First-principles data

Formula & Space group & Case & Functional & Remark & Result \\
\hline
Sn$_{2}$Rh$_{3}$Sc$_{2}$ & R3m, rhombohedral & Si dopant on a Sn site (Si$_\text{Sn}$) (11-fold site), 1 in every 8 substituted & HSE06 & - & density of states within about 0.4 eV of the Fermi energy 0.298 states/eV per atom \\
Zn$_{2}$HgMgTe$_{4}$ & P3m1, trigonal & neutral Te vacancy (V$_\text{Te}$) (next to 3 Hg and 1 Zn), relative to the pure elements, supercell of 32 atoms & SevenNet-l3i5 (machine-learned potential) & - & ΔE$_{f}$ 1.31 eV \\
Ga$_{3}$Zn$_{6}$Sr$_{2}$(10$\bar{1}$0) surface & P$\bar{6}$2m, hexagonal & slab thickness = 13.3 Å & r²SCAN & - & computed energy gap 0.00 eV \\
Au3SbBi2 & - & (100) film, about 14 Å thick ({11-20} on the underlying hexagonal axes) & PBEsol & - & a-axis length 5.531 Å; lattice constant b 7.780 Å; ⟨d$_{NN}$⟩ 2.827 Å; thickness t measured between outermost atomic centres 11.35 Å \\
InAuSc(11$\bar{2}$0) surface & P$\bar{6}$m2, hexagonal & slab thickness = 7.0 Å & r²SCAN+SOC & - & work function 4.19 eV \\
CuNiPdLa$_{2}$ & P2$_{1}$/m, monoclinic & - & r²SCAN & - & a-axis length 7.346 Å; lattice constant b 4.194 Å; c lattice constant 7.719 Å; density ρ 7.704 g cm⁻³; ⟨d$_{NN}$⟩ 2.725 Å; lattice angle β of the conventional cell 113.4 deg \\
Zr$_{3}$Y$_{2}$La$_{2}$O$_{12}$ & R$\bar{3}$, rhombohedral & Sc dopant on a La site (Sc$_\text{La}$), 1 in every 4 substituted & HISS+SOC & - & computed largest spacing between adjacent energy levels near the Fermi level 6.389 eV; computed HOMO-LUMO energy gap ΔE$_{HL}$ 6.389 eV \\
T′-phase CuLa$_{2}$O$_{4}$ & - & Br dopant on an O site (Br$_\text{O}$) (6-fold site), 1 in every 20 substituted & EV93 & - & density of states within about 0.4 eV of the Fermi energy 0.104 states/eV per atom \\
Al$_{2}$Ga$_{5}$As$_{4}$Sb$_{3}$ & P1, triclinic & neutral As vacancy (V$_\text{As}$) (site 2 of 4), 42-atom simulation cell & LDA & - & computed HOMO-LUMO energy gap ΔE$_{HL}$ 0.000 eV \\
B1 CdSe & - & Er dopant on a Cd site (Er$_\text{Cd}$), 1 in every 16 substituted & PBEsol & - & a-axis length 5.646 Å; average bond length at the dopant site (6 nearest neighbors) 2.859 Å; atomic volume change ΔΩ/Ω$_{0}$ 0.979 % \\
ZnCoY$_{2}$ & P4/mmm, tetragonal & neutral antisite Co on the Zn sublattice (Co$_\text{Zn}$), 32-atom simulation cell & r²SCAN & - & average displacement of first-nearest-neighbor atoms away from the defect site -0.035 Å; maximum change in position of a host atom 0.066 Å \\
PtSe$_{2}$Br$_{2}$ & C2/m, monoclinic & - & evGW0@r²SCAN & - & computed lowest direct bandgap 1.875 eV \\
Co8Al7W & I4/mmm & close pair & CHGNet 0.3.0 (machine-learned potential) & - & pair association energy (negative favors association) 0.012 eV \\
fergusonite YNbO4 & C2/c & Al substituting for Nb, 1 in 4 & r²SCAN & - & total spin moment per cell 2 μ_B; largest on-site spin moment 0.650 μ_B \\
A15 SnMo$_{3}$ & Pm$\bar{3}$n, cubic & As dopant on a Sn site (As$_\text{Sn}$), As doping level: 12.5% & HSE06 & - & density of states within about 0.4 eV of the Fermi energy 0.443 states/eV per atom \\
Ni$_{2}$Ge$_{3}$O$_{8}$(110) surface & C2/m, monoclinic & slab thickness = 4.9 Å & PBEsol & - & largest on-site spin moment 1.474 μ_B \\
W$_{3}$NbSSe$_{7}$ & Pm, monoclinic & neutral W vacancy (V$_\text{W}$) (site 3 of 3), relative to the pure elements, supercell of 24 atoms & HSE06 & doubtful: it includes the strain energy of another functional's geometry & ΔE$_{f}$ 5.07 eV \\
SnTi$_{4}$Te$_{8}$(001) surface & F$\bar{4}$3m, cubic & slab thickness = 16.9 Å & PBEsol & - & work function 4.65 eV \\
Ga$_{3}$InS$_{4}$ & Cm, monoclinic & - & rev-vdW-DF2 & - & formation enthalpy -0.68 eV atom⁻¹ \\
ZnNi$_{4}$ & - & (110) surface slab, roughly 12 Å in thickness, a {210} face of the cubic parent, outermost nickel substituted with copper & HSE06 & doubtful & work function 4.03 eV \\
Sn$_{2}$Pd & Fm$\bar{3}$m, cubic & neutral Sn vacancy (V$_\text{Sn}$), 24-atom simulation cell & vdW-DF3-opt1 & - & density of states within about 0.4 eV of the Fermi energy 0.438 states/eV per atom \\
Al$_{3}$PdNi$_{2}$Zr$_{3}$ & P$\bar{6}$2m, hexagonal & - & LAK & - & density of states within about 0.4 eV of the Fermi energy 0.474 states/eV per atom \\
Ga$_{2}$PtIrBa & P4/nmm, tetragonal & - & PET-OMat-S (machine-learned potential) & - & volume 21.3 Å3/atom \\
D022 Al$_{3}$Ta & I4/mmm, tetragonal & Zn dopant on a Ta site (Zn$_\text{Ta}$), 1 in every 9 substituted & AM05 & - & density of states within about 0.4 eV of the Fermi energy 0.245 states/eV per atom \\